## hydroxylated m-ZrO<sub>2</sub>(-111) slab carrying 4.5 bridging OH groups per square nanometre, reaction O-H* + AlEt3 → O-AlEt2* + C2H6 (first ligand exchange), periodic cell with a 1.33 nm² cross section
r2SCAN+rVV10 results
remark: not checked against measurements
ΔE<sub>rxn</sub> (separated reactants → separated products): -3.43 eV
reaction energy from isolated reactants to adsorbed products (before desorption): -3.67 eV
ΔE for desorption of the volatile product: 0.23 eV

## CH<sub>2</sub>C(C)CH<sub>2</sub>* → CH<sub>2</sub>CC* + CH<sub>2</sub>* on Al-terminated Ni<sub>2</sub>Al<sub>3</sub>(10-11)
RPBE//rev-vdW-DF2 results
remark: not checked against measurements
Δ<sub>r</sub>E for separately adsorbed species: 0.22 eV

## Si(100)(2×1)-Cl, one Cl atop each dimer atom, etch step (*Ge)2(*SiCl)SiCl + Cl(g) → (*Ge)(*SiCl)SiCl2 + *Ge• (Cl• breaking the Si-Ge back bond, from the Si side; Ge in place of two of the site's Si neighbours), lateral cell area of 1.18 nm²
RPBE//r2SCAN+rVV10 results
remark: not checked against measurements; its electronic state is in doubt; without the halogen atom's spin-orbit coupling
E(product) − E(separated reactants): -0.90 eV

## a-Si<sub>3</sub>N<sub>4</sub> (NH<sub>2</sub> areal density = 4.3 nm⁻², NH areal density = 4.3 nm⁻²), etch step (*N)2(*NH)Si(OH) + H2O(g) → (*N)2Si(OH)2···*NH2 (H2O adding across the Si-N back bond (to *NH), with a neighbouring group of the surface as the proton's relay), at the reacting Si, whose initial neighbours O, N, N and N sit at 1.64, 1.71, 1.79 and 1.86 Å, lateral cell area 1.16 nm²
RPBE//r2SCAN+rVV10 results
remark: not checked against measurements; its edge-sharing tetrahedra may be unusually reactive; one patch of a glass that a learned potential made; one site of one small amorphous model; other bonds change too; the surface is metastable, as it has a lower form
E(product) − E(separated reactants): -2.09 eV

## otherwise Cl-saturated Ge(001)(2×1), reaction Br* + H* → HBr(g) (recombinative desorption) at the two atoms of one dimer (Ge-Br and Ge-H), 2.56 nm² slab cell
HSE06-D3(BJ)//r2SCAN+rVV10 with a ωB97M-V cluster correction results
remark: not checked against measurements
reaction energy with products at infinite separation: 2.19 eV
reaction energy, final state = products on the surface before desorption: 1.53 eV
energy cost of desorbing the gaseous product from the surface: 0.65 eV

## surface reaction CH<sub>3</sub>O_ads → HCHO_ads + H_ads on HfN(100), Hf/N termination
RPBE//rev-vdW-DF2 results
remark: not checked against measurements
Δ<sub>r</sub>E for separately adsorbed species: 0.39 eV

## glassy Y<sub>2</sub>O<sub>3</sub>, reaction Y-O + NH3 → Y-NH2 + H-O of one molecule with one Y-O bond, attack at the Y of one YO6 unit, on a typical 2.44 Å bond whose leaving O is shared by 4 Y at 100°, 106° and 142° to it
PBE0-D3(BJ) on r2SCAN+rVV10 geometries results
remark: the same calculation in r2SCAN+rVV10 missed its lab check on reaction energies; a learned potential made the glass; other bonds change too; the search is unsure in glasses with a metal; the attacked bond doesn't fully break; counted from a lower form of the glass
net reaction energy E<sub>rxn</sub> (reference: molecule in vacuum and empty glass matrix, negative values favorable): 0.15 eV

## elementary step Si<sub>3</sub>H<sub>8</sub>* → SiH<sub>3</sub>SiHSiH<sub>3</sub>* + H* on NbSi<sub>2</sub>(10-12) (Si termination) with CH<sub>3</sub>O pre-adsorbed at 7.8 per nm², simulation cell of 1.53 nm² in the surface plane
optB88-vdW//rev-vdW-DF2 results
remark: not checked against measurements; the surface itself rearranges; an adsorbed state may be short-lived; it may split as it lands; the layer rearranges into a higher form than its reference, and a lower one may exist
Δ<sub>r</sub>E for separately adsorbed species: 1.10 eV

## the reaction CH2F2* → CHF2* + H* on Rh(100)
optB88-vdW//rev-vdW-DF2 results
remark: not checked against measurements
Δ<sub>r</sub>E for separately adsorbed species: -0.25 eV

## amorphous LaAlO3, reaction La-O + H2 → La-H + H-O of one molecule with one La-O bond, at one 2.4 Å bond picked for a low transition state, with the attacked La bonded to 7 O, and the leaving O to 1 Al and 2 La at angles of 102° and 125° to the bond
r2SCAN+rVV10 results
remark: this method missed its lab check on reaction energies; a learned potential made the glass; other bonds change too; the search is unsure in glasses with a metal
net reaction energy E<sub>rxn</sub> (reference: molecule in vacuum and empty glass matrix, negative values favorable): 0.02 eV

## loss of a C atom from CCHCHCHCC* to the Al/Ru-terminated RuAl(110) surface, leaving CCHCHCHC* + C*
rev-vdW-DF2 results
remark: not checked against measurements
Δ<sub>r</sub>E for separately adsorbed species: -0.59 eV

## ligand-dissociation step W(cyclo[CCHCHCHCHCH])* ⟶ W* + cyclo[CCHCHCHCHCH]* at the W(110) surface
RPBE//rev-vdW-DF2 results
remark: this method puts whole depositions too far uphill; an adsorbate's ring lies on the surface, and has nearly left its metal
Δ<sub>r</sub>E for separately adsorbed species: 0.34 eV